Simulation summary

[SOGGA] Pd12Sr (Immm): DOS within ~0.4 eV of EF = 1.428 states/eV per atom
[r²SCAN+rVV10] Al8CuPtRh2 (C222): DOS within ~0.4 eV of EF = 0.374 states/eV per atom
[MS0] CuAu5Mn (P4/mmm), neutral antisite Cu on the Au sublattice (11-fold site), 28-atom cell: DOS within ~0.4 eV of EF = 0.248 states/eV per atom, spin polarisation of the electronic states near the Fermi level = -4.73 %, net spin magnetization integrated over the cell = 19.13 μ_B, highest spin moment of any atom = 4.337 μ_B
[HSE06] Zr6NO2 (Pnnm), neutral N interstitial, 36-atom cell: DOS within ~0.4 eV of EF = 0.357 states/eV per atom
[BEEF-vdW] ordered PtSe1.5Te0.5 (P3m1): DOS within ~0.4 eV of EF = 0.317 states/eV per atom
[mBEEF] InNb6Ta (Pm-3): DOS within ~0.4 eV of EF = 0.977 states/eV per atom
[HSE06] ZnRhHf4 (P4/mmm), substitutional Ti impurity at the Hf site (13-fold site), 1 in 16: DOS within ~0.4 eV of EF = 0.474 states/eV per atom
[HSEsol] TaS2 (tantalum disulfide) (R-3m), substitutional Sc impurity at the Ta site, 25% Sc: DOS within ~0.4 eV of EF = 0.254 states/eV per atom
[PBEsol] CoCrV2 (P4/mmm): DOS within ~0.4 eV of EF = 1.015 states/eV per atom, spin polarisation of the electronic states near the Fermi level = 16.63 %, highest spin moment of any atom = 0.748 μ_B
[LDA] MoPd5 (Cmmm): DOS within ~0.4 eV of EF = 0.967 states/eV per atom
[GFN1-xTB (tight binding)] SnGe7 (R3), neutral Ge vacancy (site 2 of 3), 32-atom cell: DOS within ~0.4 eV of EF = 0.359 states/eV per atom
[HSE12s] TiBi (P213): DOS within ~0.4 eV of EF = 0.484 states/eV per atom